Simulation summary

DFT (PBEsol) run on TiW in No. 65 finished: DOS near EF (about ±0.2 eV) = 1.355 states/eV per atom, average vF = 4.166 10⁵ m/s